DFT results

Pd3ZnIn2 in P4/mmm, Pt(Pd) defect (next to 4 In, 6 Pd and 4 Zn), substituted fraction x = 1/12 | r2SCAN meta-GGA | ΔE_sub 0.0 eV
Fe6AlGe in P4/mmm, Zn(Ge) defect, substituted fraction x = 1/4 | MACE-MPA-0 (machine-learned potential) | ΔE_sub 0.5 eV
TaVMoRu in P4mm, W(Mo) defect, substituted fraction x = 1/8 | PET-OMat-S (machine-learned potential) | ΔE_sub 0.2 eV
Sb2Se2Te in R-3m, Pt(Sb) defect, substituted fraction x = 1/26 | DFT (PBEsol) (remark: doubtful: it includes the strain energy of another functional's geometry) | ΔE_sub 0.5 eV
Y2CoAl in P4/mmm, Zn(Al) defect, substituted fraction x = 1/8 | DFT (PBEsol) | ΔE_sub 0.2 eV
V3Mo3B4 in C2, Ti(V) defect (6-fold site), substituted fraction x = 1/9 | rMS-RPBEl (remark: doubtful: it includes the strain energy of another functional's geometry) | ΔE_sub -0.3 eV
Zr5Ga2Sb in Fmmm, Sn(Sb) defect, substituted fraction x = 1/4 | DFT-LDA (remark: doubtful: it includes the strain energy of another functional's geometry) | ΔE_sub 0.7 eV
SrSnTeO6 in P312, Nb substituting for Sn, 1 in 6 | HSE06 hybrid DFT (remark: doubtful: it includes the strain energy of another functional's geometry) | ΔE_sub -2.7 eV
Ca2SiS4 in Fddd, Na(Ca) defect, substituted fraction x = 1/8 | DFT (PBEsol) | ΔE_sub 3.3 eV
Y6Pt13Ga4 in Im-3m, Ag(Pt) defect (6-fold site), substituted fraction x = 1/26 | HSE06 hybrid DFT | ΔE_sub 2.7 eV
HfAg3S4 in P-43m, Sc(Hf) defect, substituted fraction x = 1/4 | r2SCAN meta-GGA | ΔE_sub 1.2 eV
Ga6PAs5 in Pm, Zn(Ga) defect (site 3 of 6), substituted fraction x = 1/12 | DFT (PBEsol) (remark: doubtful) | ΔE_sub 0.7 eV
MgCd5SeTe5 in Pm, Br substituting for Se, 1 in 4 | PET-MAD-S 1.6 (machine-learned potential) | ΔE_sub 0.0 eV
ZnGa2SSe3 in P1, Li(Zn) defect, substituted fraction x = 1/5 | DFT (PBEsol) | ΔE_sub 0.2 eV
rhombohedral Al4C3 in R-3m, Rh substituting for Al (4-fold site), 1 in 28 | r2SCAN meta-GGA | ΔE_sub 4.0 eV
La3Ga in P63/mmc, Si(Ga) defect, substituted fraction x = 1/6 | HSE06 hybrid DFT (remark: doubtful: it includes the strain energy of another functional's geometry) | ΔE_sub -0.1 eV
V4GaC2 in Cmcm, In(Ga) defect, substituted fraction x = 1/6 | optPBE-vdW (remark: doubtful: it includes the strain energy of another functional's geometry) | ΔE_sub 1.6 eV
In2Ga6As5Sb3 in P3m1, Sn(Sb) defect (next to 1 Ga and 3 In), substituted fraction x = 1/9 | DFT (PBEsol) | ΔE_sub 0.3 eV
AlB2-type YSi2, Be(Si) defect, substituted fraction x = 1/16 | WC (remark: doubtful: it includes the strain energy of another functional's geometry) | ΔE_sub -0.6 eV
Mg2AuSn in P4/mmm, Ni(Au) defect, substituted fraction x = 1/8 | DFT-LDA (remark: doubtful: it includes the strain energy of another functional's geometry) | ΔE_sub 1.1 eV
BeO in P42/mnm, As substituting for Be, 1 in 16 | r2SCAN meta-GGA | ΔE_sub 9.7 eV
Heusler MnCo2Si in Fm-3m, Ge substituting for Co, 1 in 16 | DFT (PBEsol) | ΔE_sub 2.6 eV
orthorhombic CuGeO3 in Pmma, Cl(O) defect (3-fold site), substituted fraction x = 1/24 | MACE-MPA-0+D3(BJ) (machine-learned potential) (remark: not the ground state) | ΔE_sub 1.2 eV
Ba2ScP2 in C2/c, Se(P) defect, substituted fraction x = 1/12 | MS0 (remark: doubtful: it includes the strain energy of another functional's geometry) | ΔE_sub -0.4 eV
Zn3Ta2O8 in C2/c, Cr(Ta) defect, substituted fraction x = 1/4 | r2SCAN+rVV10 (remark: doubtful: it includes the strain energy of another functional's geometry) | ΔE_sub 4.9 eV
CdZn3S3Se in Pma2, Cu substituting for Cd, 1 in 4 | r2SCAN+D3(BJ)+SOC (remark: doubtful: it includes the strain energy of another functional's geometry) | ΔE_sub 1.5 eV
TaPtCuZn in F-43m, Mn(Pt) defect, substituted fraction x = 1/8 | r2SCAN meta-GGA | ΔE_sub 2.2 eV
Bi3SbSeTe5 in R3m, I(Se) defect, substituted fraction x = 1/4 | r2SCAN+D3(BJ) | ΔE_sub 0.4 eV
Hf5Pd3 in P4/mmm, Ni(Pd) defect (site 1 of 2), substituted fraction x = 1/12 | SevenNet-0 (machine-learned potential) | ΔE_sub 0.6 eV
B4PAs2Sb in Pmm2, Si(P) defect, substituted fraction x = 1/8 | r2SCAN meta-GGA | ΔE_sub 1.0 eV
Mg2NiCu in Fm-3m, Ir(Cu) defect, substituted fraction x = 1/8 | r2SCAN meta-GGA | ΔE_sub -0.8 eV
Hf2ZrS4Se2, Sc(Zr) defect in a sheet, substituted fraction x = 1/4 | SevenNet-l3i5 (machine-learned potential) | ΔE_sub 0.0 eV